Calculated properties

tetragonal strontium titanate [#140], V_O-V_Ti associate, charge -2, on the O site with 2 Ti at 1.96 Å and 4 Sr at 2.67 to 2.85 Å by r2SCAN (remark: such values missed their lab check) → initial-state O 1s binding-energy shift from the perfect crystal (one atom 3.4 Å from the defect's centre) 0.10 eV, initial-state O 1s binding-energy shift from the perfect crystal (one atom 4.8 Å from the defect's centre) 0.77 eV
bare C54-TiSi2(001), tricarbonyl(2,3-dimethylbutadiene)ruthenium adsorbed, 1.57 nm² cell by r2SCAN+rVV10 (remark: the slab has a lower form) → shortest distance from the molecule's O to the surface's Ti 1.90 Å, shortest distance from the molecule's C to the surface's Si 1.90 Å, shortest distance from the molecule's Ru to the surface's Si 2.44 Å, elongation of the molecule's most stretched C-O bond on adsorption 20 %, net Bader charge of the adsorbed molecule -3.52 e
amorphous phase of In-Ga-Zn-O with 2:1:1 cation stoichiometry, O atom (bonded to 1 In, 1 Ga and 1 Zn; to 1 In, 2 Ga and 1 Zn without the defect; 2.56 Å from the defect) at an O vacancy (charge 0; the missing O was bonded to 1 In, 1 Ga and 1 Zn; nearest metals Zn at 1.5 Å, Ga at 1.7 Å, In at 2.1 Å, Ga at 2.9 Å and Zn at 3.5 Å) by LAK on r2SCAN geometries (remark: such values missed their lab check; a learned potential made the glass) → quadrupole coupling C_Q of ¹⁷O -3.74 MHz
bare wurtzite ZnO(10-10), ordered monolayer of the thiol C4H10S (R-SH → RS* + H*, R = butyl, H* on a surface anion), molecular coverage 4.47 nm⁻², 3 per periodic cell by rev-vdW-DF2 (remark: this kind of calculation missed its lab check) → monolayer thickness (from the uncoated surface's top atom to the molecules', not counting H) 6.2 Å
Si3N4(0001) (β phase, NH2: 6.0 nm⁻², NH: 6.0 nm⁻²), N atom (in AlCl2H5HfN3; bonded to 2 H, Al and Hf) of the adsorbed product of the step Hf-N-H* + AlCl3 → Hf-N-AlCl2* + HCl (earlier: HfCl4 binds at N-H and loses Cl as HCl, then NH3 replaces the grafted group's Cl with NH2, releasing HCl (three times)), at a coverage of 0.67/nm² by HSE06 ΔSCF on r2SCAN+rVV10 geometries (remark: its lab check passed, but had no case like this; the product may have lower forms) → core-level N 1s binding energy (from the vacuum level of the adsorbate-free surface, calibrated to one measured line) 402.13 eV, core-level N 1s binding-energy shift (relative to the substrate's own line) 1.70 eV
gas-phase reaction InH2 → InH + H by a collision-limit estimate on PBE0-D3(BJ) (remark: not checked against measurements) → log10 of an upper bound on the high-pressure rate constant in s⁻¹ (200 °C) -0.7, log10 of an upper bound on the high-pressure rate constant in s⁻¹ (300 °C) 2.1, log10 of an upper bound on the high-pressure rate constant in s⁻¹ (400 °C) 4.1
the reaction Al(Me-amd)(CH3)2* → Al(Me-amd)(CH3)* + CH3* on Cu(111), Me-amd: N,N'-dimethylacetamidinate by harmonic transition-state theory on rev-vdW-DF2 (remark: this method missed its lab check on barriers) → log10 of the forward rate constant in s⁻¹ (200 °C) 9.5, log10 of the forward rate constant in s⁻¹ (300 °C) 10.2, log10 of the forward rate constant in s⁻¹ (400 °C) 10.7, log10 of the backward rate constant in s⁻¹ (300 °C, per site at unit coverages) 7.2, log10 of the reaction probability per collision from the gas (300 °C) -2.5
amorphous gallium zinc oxide with an atomic Ga:Zn ratio of 2:1, O atom (bonded to 3 Ga at 1.83 to 1.98 Å) (the higher in coupling of 2 such), melt-quench model no. 2, without defects by r2SCAN with semicore states (remark: such values missed their lab check; a learned potential made the glass) → quadrupole coupling C_Q of ¹⁷O 5.79 MHz
amorphous phosphosilicate with a 1:8 phosphorus-to-silicon atom ratio (represented by Si32P4O74), reaction P-O + HCl → P-Cl + H-O of one molecule with one P-O bond, lowest among the bonds of this kind examined by rev-vdW-DF2 on r2SCAN+rVV10 geometries (remark: barely checked against measurements; the glass is a bond-switching model; probably about 0.2 eV too low, to judge by coupled cluster on molecules; a higher saddle may lie on the way) → transition-state energy (relative to the free gas and the empty glass) 1.21 eV
the reaction Ru(Me-amd)* → Ru(CH3NC(CH3)NCH2)* + H* on Ru(0001), Me-amd: N,N'-dimethylacetamidinate by RPBE//rev-vdW-DF2 (remark: this method puts whole depositions too far uphill) → reaction energy (each species adsorbed separately) -0.53 eV
non-crystalline InGaZnO4, In atom (bonded to 5 O at 2.01 to 2.36 Å), melt-quench model no. 4, without defects by LAK on r2SCAN geometries (remark: such values missed their lab check, which had only other elements; a learned potential made the glass) → quadrupole coupling C_Q of ¹¹⁵In -249 MHz
BH(ads) on Rh(211) by rev-vdW-DF2 → net Bader charge on the adsorbate 0.15 e, work function change on adsorption (one adsorbate per 1.07 nm²) 0.06 eV, highest harmonic wavenumber of the adsorbate 1308 cm-1
gas-phase reaction Ta(tBu)Cl4 → TaCl4 + tBu by r2SCAN-D4//PBE0-D3(BJ) → bond dissociation enthalpy at 298 K 158.6 kJ/mol
gas-phase reaction SiI3OC(CH3)(CHC(CH3)(O)) → CH3CCC(CH3)O + SiI3OH by transition-state theory on ωB97M-V//PBE0-D3(BJ) with Lindemann falloff (remark: this method missed its lab check on main-group rates) → log10 of the rate constant in s⁻¹ (300 °C, in 100 Pa of N2) -13.6
gaseous OsF5, name: osmium pentafluoride by B2GP-PLYP-D3(BJ)//ωB97X-D3(BJ) (remark: not checked against measurements) → vertical ionization energy 11.56 eV, adiabatic ionization energy 11.07 eV, vertical electron affinity 3.43 eV, adiabatic electron affinity 4.05 eV, anion vertical detachment energy 4.97 eV
amorphous In-Ga-Zn oxide (In:Ga:Zn = 2:3:1), O atom (bonded to 1 In and 2 Ga at 1.82 to 2.18 Å), defect-free, quenched sample 1 by HSE06 on r2SCAN geometries (remark: such values missed their lab check; a learned potential made the glass) → quadrupole coupling C_Q of ¹⁷O 4.85 MHz
gaseous TiClBr3, name: tribromochlorotitanium by binary-encounter-Bethe (BEB) theory on Hartree-Fock orbitals with an ωB97M-V threshold (remark: not checked against measurements; Hartree-Fock's electronic state may differ from DFT's) → peak total electron-impact ionization cross section 16.8 Å², electron energy at the peak of the ionization cross section 68 eV
beta-gallium oxide, Fe_Ga defect, Wyckoff letter i, multiplicity 4, bonded to 6 O, mean bond length 2.00 Å by DD-RSH-CAM (remark: the carriers may be the host's own; a charge may not be stable; this method missed its lab check on levels) → zero phonon line (electron capture at charge +3) 4.46 eV, relaxation energy (electron capture at charge +3) 1.25 eV, mean phonon energy (electron capture at charge +3) 51 meV, lower bound on the Huang Rhys factor (electron capture at charge +3) 24.6, classical barrier to nonradiative capture (electron capture at charge +3) 2.05 eV, emission peak if radiative (electron capture at charge +3) 3.21 eV
ZrO2 in the tetragonal P42/nmc structure with Gd replacing 6.25% of the cations, charge-balanced by vacancies on 1.56% of the O sites, polar-phase (111) in-plane lattice, ε_∥ = -1%, this phase in its lowest-energy epitaxial orientation, single quasirandom Zr30Gd2O63 supercell by r2SCAN+rVV10 (remark: this method missed its lab check) → mean static permittivity (at fixed strain) 42.1, static permittivity normal to the film (at fixed strain, with its fourfold axis at about 55° to the film's normal) 49.1, lowest principal static permittivity (at fixed strain) 21.1, middle principal static permittivity (at fixed strain) 42.7, highest principal static permittivity (at fixed strain) 62.6
wz-ZnO with a cation-site Ca concentration of 25%, (0001) film, -3% biaxial strain, one Zn36Ca12O48 SQS by PBEsol (remark: not checked against measurements) → longitudinal sound speed along c at open circuit 6.37 km/s
gas-phase abstraction pathway from ScCl3 + SiH3 to ScCl2 + SiH3Cl by ωB97X-D3(BJ) → reaction entropy at 298 K and 1 bar -8.3 J/(mol K), zero-point contribution to the reaction enthalpy 8.9 kJ/mol
bare Pt(111), reaction SiMe3(NMe2) → SiMe3* + NMe2* (SiMe3(NMe2) = (dimethylamino)trimethylsilane), 1.07 nm² cell, gas at 10 Pa by transition-state theory on r2SCAN+rVV10 (remark: this method missed its lab check on sticking probabilities; its electronic state is in doubt; the product can fall back, so it assumes a further step that takes 1 s; with estimated vibrations) → log10 of the net rate per site in s⁻¹, ignoring competing reactions (150 °C) 0.6, log10 of the net rate per site in s⁻¹, ignoring competing reactions (250 °C) 1.9, log10 of the net rate per site in s⁻¹, ignoring competing reactions (350 °C) -0.6, log10 of the net rate per site in s⁻¹, ignoring competing reactions (450 °C) -2.7
GaSb [F-43m], Si on Ga's site at the intrinsic stacking fault on (111), charge +1 by PBEsol on r2SCAN geometries (remark: not checked against measurements) → segregation energy (on the site nearest the fault plane, negative if bound, from the side of the polar fault on which the guest's energy is lower) -0.011 eV
non-polar orthorhombic (Pbcn) HfO2 with C on 3.12% of the cation sites, stress-free, one quasi-random Hf31CO64 cell by HSE06 on r2SCAN+rVV10 geometries (remark: not checked against measurements) → theoretical band gap (counting any defect levels) 6.01 eV